Relaxed structures from a DFT study of an O vacancy near the interface of SiO2 on Si0.5Ge0.5(001) strained to Si

They can include metastable forms and reference structures, such as a clean host or a free molecule. Learned potentials proposed many of the starting structures, and made any amorphous part.

A periodic cell (Ge44H6O68Si89, charge +1, net moment 1 μB), relaxed in HSE06:
207
Lattice="10.8886 0 0 0 10.8886 0 0.5626 0.159 30.5215" pbc="T T T"
O 2.901 8.131 0.158
O 8.407 2.644 0.279
Si 4.431 4.137 0.605
Si 1.73 7.054 0.589
Si 3.972 9.291 0.633
Si 1.353 1.195 0.694
Si 9.18 9.083 0.744
Si 7.313 1.512 0.759
Si 9.478 3.759 0.848
Si 7.546 7.319 0.777
Si 2.848 5.376 1.88
Ge 5.741 2.773 2.039
Si 8.346 5.467 2.022
Ge 0.173 8.203 1.972
Ge 5.662 8.199 1.955
Si 2.834 10.837 2.016
Si 8.317 10.795 2.124
Ge 0.154 2.602 2.171
Ge 4.246 6.74 3.316
Ge 4.247 1.361 3.357
Si 1.58 4.054 3.393
Ge 9.753 6.766 3.441
Si 1.525 9.515 3.441
Si 7.047 4.125 3.472
Si 6.921 9.526 3.488
Ge 9.662 1.242 3.556
Si 2.927 2.74 4.806
Ge 5.596 5.408 4.849
Si 2.917 8.146 4.766
Si 8.346 8.169 4.813
Si 8.356 2.738 4.867
Ge 0.219 5.366 4.862
Ge 0.182 10.78 4.944
Ge 5.57 10.876 4.877
Ge 1.588 1.353 6.235
Ge 1.613 6.781 6.231
Ge 7.016 6.796 6.235
Si 4.198 9.488 6.226
Ge 7.004 1.363 6.257
Si 9.705 4.042 6.261
Si 4.236 4.058 6.25
Si 9.649 9.461 6.288
Si 8.35 5.383 7.639
Si 2.886 10.826 7.649
Ge 0.199 2.718 7.687
Ge 5.631 2.747 7.682
Si 2.918 5.393 7.676
Ge 0.194 8.141 7.663
Ge 5.617 8.189 7.655
Si 8.33 10.842 7.674
Ge 4.224 1.333 9.034
Ge 9.677 1.329 9.089
Si 1.593 4.05 9.076
Si 7.038 4.071 9.075
Ge 9.694 6.741 9.051
Ge 4.252 6.787 9.085
Si 1.558 9.501 9.062
Si 6.99 9.522 9.074
Si 8.344 8.145 10.422
Si 2.931 2.714 10.482
Si 8.358 2.743 10.512
Ge 0.196 5.363 10.487
Ge 5.659 5.393 10.501
Si 2.897 8.187 10.487
Ge 11.076 10.82 10.502
Ge 5.593 10.867 10.483
Si 9.647 9.457 11.833
Ge 1.612 1.321 11.89
Ge 6.953 1.393 11.895
Si 4.267 4.049 11.886
Si 9.727 4.048 11.926
Ge 1.588 6.758 11.882
Ge 7.063 6.787 11.898
Si 4.205 9.549 11.892
Ge 11.009 8.105 13.249
Ge 5.622 8.206 13.228
Si 8.271 10.79 13.177
Ge 0.258 2.708 13.32
Si 2.962 5.385 13.29
Si 8.41 5.405 13.332
Ge 5.6 2.778 13.409
Si 2.903 10.854 13.384
Ge 9.652 1.225 14.515
Si 1.5 9.406 14.633
Si 1.69 4.044 14.721
Ge 4.311 6.811 14.664
Si 6.965 9.522 14.655
Si 7.072 4.133 14.76
Ge 9.717 6.768 14.815
Ge 4.212 1.378 14.864
Si 10.963 10.717 15.91
Si 8.419 2.636 15.969
Si 2.852 8.103 16.035
Ge 0.328 5.355 16.144
Si 8.314 8.259 16.08
Ge 5.854 5.672 16.155
Ge 5.666 10.843 16.167
Si 3.124 2.974 16.338
O 1.097 0.906 16.596
Si 10.093 3.606 17.267
Si 7.297 1.187 17.416
Si 4.017 9.593 17.368
Si 9.437 9.786 17.409
Si 4.415 4.497 17.541
Si 1.95 6.483 17.496
Ge 6.972 7.213 17.735
Si 0.815 2.005 17.754
O 2.315 2.64 17.773
O 3.2 5.555 18.037
H 3.094 10.565 18.012
O 8.404 10.966 17.953
O 6.619 2.122 18.583
H 9.602 4.002 18.6
O 1.138 7.133 18.747
O 10.028 8.924 18.671
Si 5.384 8.559 18.892
O 11.205 1.212 19.066
Si 6.056 3.57 19.116
O 7.365 4.549 19.328
O 9.584 6.388 19.439
Si 10.649 7.625 19.436
Si 7.984 6.046 19.611
O 6.012 9.834 19.724
O 4.818 7.519 20.032
Si 10.851 1.233 20.641
O 5.38 3.346 20.558
O 11.051 8.12 20.919
O 9.257 1.126 20.959
O 4.685 0.847 21.099
O 0.508 2.631 21.207
O 7.737 6.345 21.197
Si 5.628 10.436 21.184
O 0.648 10.784 21.257
Si 4.601 2.384 21.596
O 3.064 2.804 21.648
Si 4.573 7.7 21.631
O 1.571 4.97 21.878
O 3.061 7.239 21.947
Si 10.902 9.421 21.866
O 6.994 10.878 21.897
O 4.84 9.263 21.986
Si 8.563 0.199 22.105
Si 1.623 3.35 22.118
O 9.311 9.653 22.082
O 5.569 6.783 22.503
Si 7.046 6.152 22.654
Si 2.338 6.067 22.789
O 5.306 2.545 23.04
O 6.989 4.586 23.073
O 0.752 9.163 23.266
O 8.79 0.877 23.543
O 1.259 2.946 23.633
O 3.475 5.229 23.576
O 7.795 6.949 23.847
O 1.377 6.709 23.907
Si 6.224 3.48 23.983
H 1.763 3.316 24.361
Si 0.697 8.068 24.443
O 7.223 2.531 24.82
O 10.077 7.727 24.817
Si 8.115 1.192 24.965
O 5.317 4.253 25.079
Si 3.938 5.078 25.105
Si 8.626 7.205 25.208
O 7.208 10.808 25.436
O 1.433 8.653 25.736
O 2.748 4.213 25.799
O 4.129 6.521 25.792
O 9.329 1.468 25.995
O 8.751 5.806 26.032
O 7.976 8.358 26.152
O 5.464 8.813 26.196
Si 6.905 9.544 26.408
H 2.902 10.596 26.417
O 0.807 2.655 26.671
Si 4.589 7.624 26.883
Si 2.199 9.415 26.929
Si 10.192 2.217 27.125
Si 2.08 3.544 27.107
O 9.418 3.601 27.497
Si 9.027 5.178 27.495
O 3.283 8.341 27.523
O 3.196 2.615 27.81
O 5.379 4.138 27.906
O 6.935 10.146 27.922
O 5.462 6.817 27.996
O 1.676 4.731 28.114
O 1.134 9.904 28.054
O 10.251 6.016 28.187
O 10.378 1.137 28.331
O 5.438 1.444 28.275
O 7.672 5.354 28.355
Si 4.635 2.823 28.503
Si 6.083 5.443 28.582
Si 6.206 0.212 28.999
Si 11.059 10.734 29.048
Si 0.633 5.51 29.057
O 9.958 9.722 29.695
O 1.461 6.69 29.794
O 5.146 10.206 29.843
H 7.814 7.23 29.874
O 7.299 0.882 29.981
O 4.456 3.147 30.085
O 10.938 4.473 30.141
H 2.541 2.244 30.243
O 5.795 5.383 30.188
O 0.987 0.323 30.358

A periodic cell (Ge88H12O137Si178, charge +2), relaxed in HSE06:
415
Lattice="10.8886 10.8886 0 -10.8886 10.8886 0 0.5626 0.159 30.5215" pbc="T T T"
O -8.022 8.151 0.161
O 2.863 8.152 0.15
O -2.514 2.662 0.278
O -2.512 13.55 0.274
Si 1.698 7.074 0.6
Si -6.951 9.309 0.646
Si 3.936 9.309 0.636
Si -6.493 15.043 0.627
Si 4.393 15.045 0.637
Si 1.701 17.961 0.607
Si -1.747 9.097 0.748
Si -9.569 12.098 0.714
Si 1.318 12.099 0.708
Si -3.382 7.331 0.782
Si -3.602 12.419 0.774
Si 7.283 12.421 0.774
Si -3.383 18.218 0.779
Si -1.752 19.986 0.753
Si -1.439 3.771 0.856
Si -1.438 14.659 0.855
Si 2.814 5.398 1.885
Ge 5.622 8.212 1.947
Si 2.814 16.288 1.895
Si -2.575 5.481 2.019
Ge -5.264 8.21 1.956
Ge 0.132 8.218 1.969
Si -8.085 10.854 2.023
Si 2.805 10.854 2.016
Ge -5.182 13.669 2.041
Ge 5.704 13.668 2.045
Si -2.575 16.368 2.016
Ge 0.13 19.106 1.969
Si -2.599 10.81 2.126
Si 8.284 10.811 2.127
Ge 0.121 2.62 2.177
Ge 0.121 13.506 2.175
Ge -6.676 6.758 3.332
Ge 4.212 6.761 3.321
Si 1.546 4.07 3.393
Ge -1.173 6.781 3.44
Si -9.402 9.527 3.438
Si 1.49 9.53 3.435
Ge -6.677 12.266 3.364
Ge 4.21 12.263 3.364
Si 1.543 14.955 3.395
Ge -1.175 17.668 3.439
Si -3.879 4.136 3.471
Si -4.002 9.539 3.484
Si 6.882 9.538 3.481
Si -3.877 15.026 3.468
Ge -1.256 12.146 3.564
Ge 9.63 12.145 3.563
Ge 0.181 5.379 4.848
Si -8.017 8.161 4.761
Si -2.582 8.18 4.804
Si 2.875 8.161 4.756
Si -8.003 13.64 4.8
Si 2.883 13.637 4.8
Ge -5.326 16.309 4.832
Ge 0.179 16.266 4.847
Ge 5.562 16.302 4.843
Si -2.586 19.067 4.8
Si -2.574 2.748 4.856
Ge 0.152 10.793 4.931
Ge -5.353 10.886 4.864
Ge 5.533 10.883 4.864
Si -2.572 13.639 4.855
Ge 0.146 21.679 4.931
Si -1.225 4.055 6.246
Ge -3.91 6.803 6.229
Ge 1.574 6.791 6.22
Si -6.732 9.505 6.214
Si 4.158 9.501 6.216
Ge -9.338 12.248 6.228
Ge 1.556 12.246 6.235
Ge -3.922 12.261 6.247
Ge 6.964 12.256 6.248
Si -1.223 14.944 6.249
Si -6.692 14.964 6.234
Si 4.192 14.951 6.242
Ge -3.91 17.69 6.227
Ge 1.57 17.676 6.221
Si -1.273 9.475 6.273
Si -1.281 20.359 6.272
Si -2.581 5.385 7.621
Ge 0.15 8.149 7.636
Ge -5.316 8.201 7.626
Ge 5.575 8.196 7.628
Si -8.043 10.835 7.632
Si 2.85 10.83 7.64
Si -2.591 10.852 7.648
Ge -5.304 13.646 7.647
Si -2.577 16.279 7.624
Ge 0.141 19.034 7.636
Ge 0.15 2.724 7.654
Si 2.877 5.404 7.65
Si 8.29 10.843 7.651
Ge 0.16 13.619 7.659
Ge 5.575 13.623 7.657
Si 2.877 16.293 7.65
Si 1.544 4.058 9.04
Ge -1.239 6.755 9.028
Si -3.936 9.53 9.042
Si 1.517 9.502 9.044
Ge -6.704 12.237 9.011
Ge 4.192 12.202 9.044
Si 1.557 14.946 9.049
Si -3.896 14.959 9.047
Si 6.973 14.958 9.037
Ge -1.238 17.637 9.043
Si 1.509 20.391 9.032
Ge 4.207 6.798 9.063
Si 6.951 9.517 9.055
Ge -1.246 12.229 9.064
Ge 9.628 12.226 9.062
Ge 4.204 17.691 9.059
Ge 0.144 5.359 10.441
Si -2.591 8.156 10.389
Ge -5.325 10.884 10.439
Si -8.013 13.612 10.437
Si 2.9 13.617 10.445
Si -2.593 19.037 10.409
Si 2.85 8.184 10.464
Ge 0.15 10.829 10.465
Ge 5.563 10.827 10.489
Si -2.574 13.636 10.472
Si 8.27 13.615 10.455
Ge -5.275 16.287 10.458
Ge 0.168 16.261 10.455
Ge 5.611 16.295 10.455
Si 2.848 19.087 10.451
Ge 0.134 21.708 10.456
Si -1.274 4.059 11.835
Ge 1.528 6.76 11.846
Si -1.288 9.473 11.796
Si 9.599 9.469 11.814
Si -6.722 9.572 11.835
Ge -9.339 12.222 11.837
Ge 1.588 12.217 11.841
Si -6.672 14.946 11.838
Ge -3.887 6.805 11.857
Si 4.17 9.494 11.91
Ge -3.952 12.274 11.869
Ge 6.912 12.26 11.895
Si -1.202 14.936 11.876
Si 4.236 14.949 11.853
Ge -3.872 17.655 11.878
Ge 1.555 17.654 11.86
Ge 0.088 2.677 13.188
Si 2.874 5.349 13.239
Ge 0.059 8.108 13.201
Ge -5.312 8.244 13.18
Si -2.647 10.79 13.173
Si 8.214 10.759 13.189
Ge 0.216 13.6 13.248
Ge 0.085 19.013 13.211
Si -2.564 5.399 13.267
Ge 5.592 8.129 13.284
Si -8.027 10.876 13.304
Si 2.889 10.874 13.323
Ge -5.332 13.673 13.343
Si -2.503 16.294 13.287
Si 2.94 16.286 13.253
Ge 5.558 13.669 13.376
Si 1.475 9.437 14.52
Ge -1.22 12.097 14.481
Ge 9.589 12.106 14.517
Si 1.459 4.042 14.558
Si 1.627 14.942 14.642
Ge 4.286 17.733 14.618
Si 1.477 20.338 14.566
Ge 4.216 6.698 14.744
Ge -1.285 6.781 14.731
Si -3.978 9.537 14.652
Si 6.911 9.496 14.7
Si -3.818 14.973 14.696
Si 7.023 15.021 14.735
Ge -6.703 12.27 14.785
Ge 4.179 12.27 14.834
Ge -1.214 17.663 14.763
Si 0.088 10.69 15.869
Si -2.444 13.527 15.921
Si 0.087 21.639 15.872
Ge 0.194 5.382 16.05
Si 2.783 8.181 15.975
Si 8.376 13.537 15.966
Si 2.835 19.06 15.96
Si 2.887 2.947 16.059
Ge -5.056 5.707 16.114
Si -2.654 8.224 16.072
Si 8.314 8.237 16.099
Ge 0.3 16.283 16.067
Ge -5.279 10.879 16.174
Ge 5.635 10.873 16.189
Si 3.036 13.871 16.229
Ge -4.812 16.462 16.334
O 1.11 0.93 16.587
O 1.105 11.724 16.621
Si 3.991 4.831 16.795
Si -0.814 3.613 17.246
Si -0.751 14.501 17.191
Si -1.437 9.714 17.334
Si -3.509 12.02 17.328
Si 1.736 6.627 17.355
Si -6.899 9.596 17.38
Si 4.001 9.581 17.362
Si 9.482 9.779 17.378
Si 7.33 12.052 17.431
Si 4.254 15.482 17.356
Si 1.878 17.479 17.388
O 2.338 2.73 17.637
Si 0.841 2.054 17.73
Si 0.826 12.881 17.718
O 2.315 13.527 17.716
O 3.041 5.687 17.795
Ge -3.939 7.165 17.786
Ge 7.042 7.233 17.879
O -2.437 10.92 17.876
O 8.44 10.936 17.915
O 3.099 16.522 17.907
H 3.093 10.516 18.077
H -7.815 10.558 18.052
H -1.191 14.907 18.538
H -1.246 4.028 18.59
O 5.039 14.85 18.629
O 1.081 7.176 18.727
O -0.9 8.931 18.665
O -3.944 12.919 18.707
O 6.825 12.894 18.729
O 1.188 18.146 18.701
O -0.836 19.877 18.696
Si 5.329 8.549 18.929
Si -5.515 8.564 18.902
O 0.425 1.275 19.081
O 0.296 12.154 19.058
O -3.331 4.47 19.438
Si 6.336 14.285 19.397
O -1.3 6.413 19.514
Si -0.269 7.667 19.46
Si -0.125 18.645 19.474
Si -4.073 14.173 19.611
O -3.109 15.396 19.567
O -1.156 17.378 19.584
Si -2.881 6.02 19.681
O -4.9 9.887 19.694
O 5.912 9.855 19.739
Si -2.723 17.034 19.763
O 4.767 7.517 20.072
O -6.075 7.584 20.093
Si 0.027 12.214 20.644
O -5.29 14.228 20.577
Si 0.045 1.316 20.653
O 0.165 8.192 20.921
O 5.855 13.99 20.89
O 0.316 19.162 20.93
O 9.342 12.087 20.967
O -1.576 12.201 21.009
Si -5.247 10.508 21.15
O -6.225 11.803 21.067
O 0.581 2.731 21.184
O -3.175 6.338 21.25
Si 5.657 10.421 21.244
O 0.677 13.582 21.157
O -10.135 10.908 21.327
O 0.654 10.853 21.262
O 4.665 11.684 21.318
O -3.08 17.296 21.315
O 3.163 3.043 21.444
O 3.265 13.865 21.521
Si -6.271 13.323 21.588
Si 4.58 7.688 21.68
Si -6.285 7.782 21.692
O 7.078 10.879 21.817
O -3.878 11.083 21.77
Si 4.721 13.243 21.756
O 1.546 5.067 21.92
Si -0.006 9.496 21.859
O 1.66 15.926 21.883
Si 0.124 20.425 21.924
O 3.052 7.322 22.024
O -5.975 9.353 22.017
O -1.606 9.759 21.996
O 3.091 18.238 22.038
Si 1.709 3.451 22.069
O 4.972 9.207 22.076
O 9.416 9.749 22.116
Si -2.311 11.206 22.084
Si 8.623 11.16 22.102
Si 1.803 14.304 22.062
O 5.541 6.678 22.485
O -5.299 6.867 22.57
Si -3.848 6.176 22.721
Si -3.847 17.045 22.735
Si 2.376 17.025 22.833
Si 2.306 6.153 22.85
O -5.619 13.495 23.041
O -3.86 15.457 23.089
O -3.956 4.62 23.163
O 0.67 9.238 23.283
O 5.214 13.437 23.281
O 0.823 20.122 23.333
O 8.745 11.869 23.536
O 1.514 2.893 23.56
O 3.431 5.287 23.62
O -2.134 11.805 23.558
O 1.499 13.798 23.556
O 3.509 16.193 23.63
O 1.33 6.796 23.945
O -3.047 6.979 23.87
O 1.354 17.629 23.915
O -3.192 17.867 23.946
Si -4.68 14.395 24.018
Si 6.197 14.416 24.12
H 1.927 3.313 24.32
H 1.937 14.192 24.316
Si 0.668 8.166 24.487
Si 0.681 18.985 24.473
O -0.86 18.663 24.734
O -3.726 13.408 24.847
O -0.822 7.823 24.922
O 7.229 13.479 24.927
Si -2.806 12.082 24.995
Si 8.105 12.12 24.993
Si 3.912 5.121 25.143
O -5.581 15.207 25.076
O 5.32 15.237 25.199
Si 3.916 16.02 25.176
Si -2.264 7.238 25.263
Si -2.273 18.143 25.255
O -3.702 10.797 25.433
O 7.204 10.828 25.422
O 1.467 8.778 25.721
O 2.74 4.218 25.809
O 4.098 6.559 25.826
O 2.719 15.111 25.795
O 1.361 19.497 25.821
O 4.044 17.46 25.871
O -2.135 5.824 26.048
O -1.597 12.376 26.014
O 9.338 12.351 26.007
O -2.114 16.741 26.056
O -2.963 8.36 26.201
O 7.999 8.414 26.203
O -5.468 8.839 26.226
O 5.473 8.826 26.199
Si -4.023 9.557 26.441
Si 6.898 9.585 26.427
H -8.067 10.598 26.375
H 2.923 10.687 26.5
O 0.779 2.678 26.667
O 0.772 13.557 26.658
Si -6.342 7.668 26.948
Si 4.578 7.665 26.912
Si -8.741 9.436 26.965
Si 2.207 9.495 26.964
Si -0.717 2.235 27.146
Si 2.049 3.562 27.119
Si -0.724 13.126 27.143
Si 2.038 14.453 27.107
O -1.503 3.613 27.5
Si -1.891 5.191 27.519
O 3.279 8.399 27.537
O -1.493 14.516 27.499
Si -1.882 16.093 27.524
O -7.633 8.406 27.585
O -7.731 13.518 27.821
O 3.15 13.532 27.822
O -3.985 10.187 27.934
O 6.904 10.207 27.923
O -5.564 15.057 27.911
O 5.32 15.065 27.938
O 5.439 6.846 28.019
O -5.457 6.854 28.042
O 1.639 4.763 28.101
O 1.111 9.943 28.07
O 1.621 15.653 28.088
O 1.097 20.841 28.081
O -0.675 6.03 28.215
O -0.679 16.934 28.234
O -0.539 12.049 28.344
O -5.485 12.363 28.286
O 5.389 12.37 28.294
O -3.26 16.252 28.341
O -3.26 5.367 28.35
O 10.353 12.062 28.362
Si -6.295 13.736 28.523
Si 4.582 13.745 28.533
Si -4.842 16.349 28.6
Si 6.046 16.356 28.616
Si -4.721 11.131 29.021
Si 6.163 11.14 29.016
Si 0.605 5.524 29.075
Si 0.133 10.754 29.071
Si 11.013 10.761 29.084
Si 0.607 16.414 29.079
O -0.97 9.733 29.69
O 9.907 9.742 29.698
O 1.438 6.704 29.797
O -5.78 10.227 29.849
O 5.109 10.222 29.838
O 1.449 17.586 29.801
H -3.116 7.248 29.876
H -3.114 18.134 29.873
O -3.623 11.799 29.988
O 7.26 11.804 29.989
O 0.033 4.47 30.142
O -6.48 14.065 30.096
O 4.395 14.07 30.109
O 0.037 15.357 30.144
H 2.495 2.235 30.234
O 5.771 5.391 30.201
H 2.488 13.13 30.231
O 5.776 16.283 30.219
O -9.96 11.223 30.402
O 0.934 11.225 30.387
